According to r2SCAN + T-matrix and Boltzmann transport, a Co_Si center in 4H-SiC (4H polytype, hexagonal silicon site, q = -2, 3 unpaired spins, without phonon-carrier scattering, orientation-averaged) (remark: this method missed its lab check on dopants that give free carriers; the defect's scattering is probably a little low; leaves out scattering by the defect's spin or reorientation) has a critical defect density nc for a 10% loss of lattice thermal conductivity (LTC) at 300 K of 4.3e+18 cm^-3 and a critical defect density nc for a 50% loss of lattice thermal conductivity (LTC) at 300 K of 9.6e+19 cm^-3.

According to r2SCAN on r2SCAN+rVV10 geometries, a Cl atom (bonded to Zr; one of 4 alike) of intact adsorbed ZrCl4 on H-terminated Si₀.₅Ge₀.₅(100)-(2×1) (one H per dimer atom) (areal coverage of 0.82 per square nanometer) (remark: one random arrangement of the alloy) has a Q_Bader of Cl (ground state) of -0.58 e, a Bader charge of Cl with the core hole (hole charge included) of 0.10 e, an adsorbate Bader electron gain in the core-hole state (overstates charge transfer) of 0.20 and a difference between the highest and lowest initial-state Cl 2p3/2 shifts of like atoms of 0.14 eV.

According to r2SCAN, the Σ43 (335)[1-10] symmetric tilt grain boundary in bcc Mo (remark: not checked against measurements) has a separation energy of 4.82 J/m^2.

At the rev-vdW-DF2 level, subsurface interstitial H under the Pd(100) surface (1.6 H atoms/nm², most stable site up to 2.15 Å deep) shows a maximum displacement of the host atoms of 0.19 Å and an elastic strain energy stored in the host lattice of 0.19 eV.

At the RPBE ΔSCF on r2SCAN+rVV10 geometries level, an O atom (bonded to N) of intact adsorbed NO on bare RuAl(110) (coverage 1.00 per nm²) (remark: not checked against measurements; at best metastable, as a reacted form is lower) shows an oxygen 1s core-electron binding energy shift (ΔCEBE) from O bonded to 2 H in gaseous H₂O, after addition of the work function of the surface without adsorbate of -3.08 eV.

At the RPBE//r2SCAN+rVV10 level, HF-adsorbed fluorinated wurtzite ZnO(0001) (1.8 HF/nm² on a surface with 5.6 bridging F/nm²) (simulation cell with a 1.08 nm² cross-section parallel to the surface) (remark: a rebuilt layer, which a real surface needn't reach; the polar slab has an unscreened field) shows a vacuum level offset between the modified and unmodified surfaces (modified minus unmodified), referenced to the bulk-like region of the slab of -0.46 eV.

At the PBEsol + Boltzmann transport with a constant relaxation time level, orthorhombic PdLa in No. 63 (r2SCAN-relaxed structure, a < c < b) (remark: the same calculation in r2SCAN missed its lab check on Hall coefficients for a constant mean free path) shows an initial slope dρ_H/dB of the ordinary Hall resistivity for B ∥ a at 295 K (negative if electron-like) of -1.26 ×10⁻¹⁰ m³/C, an ordinary low-field Hall coefficient RH for B ∥ b at 295 K (negative for electrons) of 0.709 ×10⁻¹⁰ m³/C, a low-field ordinary Hall coefficient RH at 295 K for B ∥ c of -0.405 ×10⁻¹⁰ m³/C and a low-field ordinary Hall constant at 295 K, averaged over field directions (positive if hole-like) of -0.318 ×10⁻¹⁰ m³/C.

At the dielectric-dependent range-separated hybrid r2SCAN level, interstitial N inside the layer in free-standing monolayer 2H-MoSe2 (remark: the same atoms are lower as another defect; such values missed their lab check) shows a (0/+1) donor level above the valence band of 0.54 eV, a (0/+1) donor level below the conduction band of 1.90 eV, a vacuum-referenced (+1/0) charge transition level of -5.45 eV, a (-1/0) acceptor level above the valence band of 2.30 eV, a (-1/0) acceptor level below the conduction band of 0.14 eV and a vacuum-referenced (0/-1) charge transition level of -3.69 eV.

At the rev-vdW-DF2//r2SCAN+rVV10 level, the reaction O-H* + BCl3 → O-BCl2* + HCl (first ligand exchange) on hydroxylated monoclinic ZrO₂(-111) with 4.5 bridging OH/nm² (cell cross-section 1.33 nm² parallel to the surface) (remark: not checked against measurements; other bonds change too) shows a ΔE_rxn from the separated reactants to the separated products of -2.16 eV, a reaction energy from separated reactants to adsorbed products, before desorption of -2.65 eV and a desorption energy of the gas-phase product of 0.49 eV.

At the PBEsol on r2SCAN geometries level, Si_Mo substitutional defect in amorphous MoN (site average) (remark: not checked against measurements; a learned potential made the glass; some hops don't start from their lowest state; sites were chosen for an easy hop of the host's atom) shows a barrier to jump into a neighbouring Mo vacancy of 0.93 eV.

At the ωB97M-V without VV10//ωB97X-D3(BJ) level, gaseous BOCl (name: chlorooxoboron) shows a molecular dipole moment of 2.81 D.

According to transition-state theory on optB88-vdW//r2SCAN+rVV10, MoO2Cl2 adsorbed on a full inhibitor layer of isopropanol (bound by iPrOH + OH* → C3H7O* + H2O; 3.6 per nm²) on non-crystalline Al₂O₃ with 7.2 surface OH groups per square nanometer (cell footprint 1.11 nm²) (remark: not checked against measurements; one patch of a glass that a learned potential made; the slab has a lower form; with estimated vibrations) has a log10 of the rate coefficient for molecular desorption in s⁻¹ at 250 °C of 13.0.

According to HISS, amorphous indium gallium zinc oxide (In:Ga:Zn = 1:4:1 in atomic ratio) with interstitial oxygen (at a site where it rests at charge 0 as a peroxide ion, with O bonded to Zn at 1.96 Å, Ga at 2.08 Å, and O bonded to Ga at 1.88 Å, Zn at 2.08 Å) (remark: a learned potential made the glass; not checked against measurements, and a related check on crystals missed; a single hole may be bound too weakly; one site in one model) has a (-1/0) acceptor level below the conduction band of 0.75 eV, a (-2/-1) double acceptor level below the conduction band of 1.68 eV, a (-1/0) acceptor level above the valence band of 3.24 eV and a (-2/-1) double acceptor level above the valence band of 2.31 eV.

At the B2GP-PLYP-D3(BJ)//ωB97X-D3(BJ) level, the loss of one Ir atom from Ir(N₂) to give N₂ in the gas phase (remark: not checked against measurements) shows a bond dissociation energy (BDE) at 0 K of 1.09 eV.

According to r2SCAN, hexagonal wurtzite GaN (-1% biaxial strain in the (0001) plane of the film) (remark: the same calculation in r2SCAN+rVV10 missed its lab check) has an in-plane optical dielectric constant (perpendicular to c) of 5.29 and an ε∞ parallel to c of 5.54.

According to PBE0-D3(BJ)//ωB97X-D3(BJ), the gas-phase dissociative electron attachment e⁻ + nBuSH → CH3CH2CH2CH2S⁻ + H (parent molecule: 1-butanethiol) (remark: not checked against measurements) has a thermodynamic threshold energy at 0 K of 1.73 eV.

At the harmonic transition-state theory on rev-vdW-DF2 level, the reaction AlH(CH3)2* → AlH(CH3)* + CH3* on Al/Ni-terminated NiAl(110) precovered with 12.8 Al per nm² (0.94 nm² cell) (remark: this method missed its lab check on clean surfaces' barriers; the surface itself rearranges) shows a log10 k_fwd (s⁻¹) at 200 °C of 9.9, a log10 k_fwd (s⁻¹) at 300 °C of 10.3, a log10 k_fwd (s⁻¹) at 400 °C of 10.7 and a log10 of the fraction of gas-phase collisions with the surface that lead to reaction at 300 °C of 0.0.

At the r2SCAN level, diffusion of the Co self-interstitial along the Σ9 (221)[1-10] symmetric tilt grain boundary in fluorite CoSi2 (remark: not checked against measurements) shows an activation energy for migration along [1-10] of 1.79 eV, an activation energy for migration along [11-4] of 2.09 eV, an excess migration barrier over bulk for the easiest direction of -0.91 eV and a migration barrier in the easiest direction minus the bulk's, plus the segregation energy of -0.92 eV.

According to r2SCAN ΔSCF on HSE06 geometries, the mean line of the regular Hf atoms inside the amorphous HfO2 in a stack of HfO₂ on (110)-oriented GaAs (remark: one small model of the interface) has a Hf 4f XPS chemical shift relative to the free HfF₄ molecule (solid referred to the valence band edge of GaAs, molecule to the vacuum level) of -8.16 eV.

According to rev-vdW-DF2//r2SCAN+rVV10, the reaction O-H* + HfCp(NMe2)3 → O-Hf(C5H5)(NMe2)2* + HNMe2 (HfCp(NMe2)3 = (cyclopentadienyl)tris(dimethylamido)hafnium) on amorphous HfO2 with 6.7 OH per nm² (1.19 nm² cell) (remark: r2SCAN+rVV10 missed its lab check on barriers; a lower path may exist; includes a rearrangement of the surface; one patch of a glass that a learned potential made) has an activation energy Ea referenced to the adsorbed state of 0.02 eV.

At the r2SCAN+rVV10//rev-vdW-DF2 level, CH3C(O)O adsorbed on Ni(111) (remark: the same calculation in rev-vdW-DF2 missed its lab check) shows a formation energy relative to CH₄(g), H₂O(g) and H₂(g) of 1.36 eV.

According to r2SCAN + T-matrix and Boltzmann transport, a Cuᵢ center in InAs (q = +1, n_def = 1 × 10²⁰ cm⁻³, no scattering by free carriers) (remark: this method missed its lab check on dopants that give free carriers; the defect's scattering is probably a little low; the host's gap nearly or wholly closes in this functional) has a phonon thermal conductivity kph at 300 K for a Casimir length of 20 nm of 2.75 W/mK, a phonon thermal conductivity kph at 300 K for a Casimir length of 100 nm of 5.39 W/mK and a phonon thermal conductivity kph at 300 K for a Casimir length of 1000 nm of 10.1 W/mK.

According to harmonic transition-state theory on optB88-vdW//rev-vdW-DF2, the elementary step Mo(OH)Cl₄* + * → MoCl₄* + OH* on Si-terminated Mo₃Si(110) (remark: the same calculation in rev-vdW-DF2 missed its lab check on barriers) has a log10 k_fwd (s⁻¹) at 200 °C of 11.0, a log10 k_fwd (s⁻¹) at 300 °C of 11.3, a log10 k_fwd (s⁻¹) at 400 °C of 11.6 and a lg(k_rev/s⁻¹) at 300 °C, site-normalised, unit coverages of 8.6.

At the PBE0-D3(BJ)/SMD//B3LYP-D4 level, the aqueous cleavage of the Si-N bond of Si(NHSiH3)3-NH2 (a cluster model of silicon nitride) by water (helped by acetic acid) (3 further explicit waters, etchant at 1 mol/L, associative path) (remark: this method missed its lab check; ωB97M-V's Si-N barriers are far below those from measured etch rates) shows an activation free energy at 25 °C (largest rise from the reactants or any earlier minimum) of 51.5 kJ/mol and a base-10 logarithm of the per-bond Eyring rate in s⁻¹ at 25 °C and an etchant concentration of 1 mol L⁻¹ of 3.8.

According to HISS, substitutional N on the O site in amorphous In-Ga-O (In:Ga = 3:1) (original O-site coordination: 1 Ga + 3 In at 1.97, 2.12, 2.19 and 2.32 Å, respectively) (remark: a learned potential made the glass; not checked against measurements, and a related check on crystals missed; one site in one model) has an energy of the oxygen vacancy filling reaction with half a molecule of N₂ (defect charge +2 unfilled and -1 filled, Fermi level at the conduction band minimum, negative if favoured) of 1.11 eV.

According to r2SCAN, an In atom (bonded to 5 O and 1 H; to 6 O without the defect; 1.92 Å from the defect) at an O vacancy holding two H (charge 0; as two H on metals; the missing O was bonded to 2 In and 1 Zn; nearest metals In at 2.0 Å, In at 2.1 Å, Zn at 2.2 Å, Ga at 2.9 Å and Zn at 3.3 Å) in amorphous InGaZnO4 (cooled at 3 K/ps) (remark: not checked against measurements; a learned potential made the glass; with the core hole its sign may differ) has an In 1s binding energy shift without final-state effects, relative to the In average in the defect-free film of 0.58 eV and a defect-induced initial-state shift in the In 1s binding energy of the same atom of 0.48 eV.

According to r2SCAN, an O atom (bonded to 2 Ga and 1 Zn; 2.82 Å from the defect) at an O vacancy holding two H (charge 0; as two H on metals; the missing O was bonded to 3 Ga; nearest metals Ga at 1.6 Å, Ga at 2.0 Å, Ga at 2.1 Å, Ga at 3.5 Å and Ga at 3.5 Å) in a-GaZnO (Ga:Zn = 5:1) (remark: such values missed their lab check; a learned potential made the glass) has a ¹⁷O quadrupolar coupling constant C_Q of 2.80 MHz and a ηQ of 0.02.

At the scalar-relativistic r2SCAN level, an isolated pair of neutral Sb and Ir atoms (lowest electronic state found, spin-unrestricted) shows an excess of α over β electrons at an interatomic distance of 0.4 Å of 0.00, an excess of α over β electrons at an interatomic distance of 0.45 Å of 0.00, an excess of α over β electrons at an interatomic distance of 0.5 Å of 2, an excess of α over β electrons at an interatomic distance of 0.7 Å of 2, an excess of α over β electrons at an interatomic distance of 0.8 Å of 2 and an excess of α over β electrons at an interatomic distance of 0.9 Å of 2.

At the r2SCAN+rVV10 level, the reaction HfCp2Me2 → C12H15Hf* + H* (by C-H scission; HfCp2Me2 = bis(cyclopentadienyl)dimethylhafnium) on clean Cu(111) (cell footprint 0.88 nm²) (remark: this method missed its lab check on barriers) shows an activation energy Ea referenced to the adsorbed state of 1.18 eV and a transition-state energy relative to the separated reactants of 0.25 eV.

At the HSE06 on r2SCAN+rVV10 geometries level, polar orthorhombic (Pca21) Hf0.5Zr0.5O2 with Fe on 12.5% of the cation sites and compensating vacancies on 3.12% of the O sites (stress-free, one quasi-random Hf14Zr14Fe4O62 cell) (remark: not checked against measurements) shows a calculated band gap Eg (counting any defect levels) of 3.61 eV.

According to RPBE//rev-vdW-DF2, the reaction Ni(tmeda)Cl* → NiCl* + tmeda* on Ni-terminated δ-Ni2Si(100) (axes b < a < c) (tmeda: tetramethylethylenediamine) (remark: this method puts whole depositions too far uphill) has a reaction energy with each species adsorbed separately of -0.53 eV.

According to PBEsol, the band of the antisymmetric C-H stretch of CH3 bonded to Si (6 modes per cell) at the reacting site after the step C-H* + SiMe3(NMe2) → C-SiMe3* + HNMe2 on diamond(111), with one H on each top C atom (0.9 nm² cell) (remark: the product may have lower forms) has a harmonic band position averaged over modes with intensities as weights of 3021 1/cm.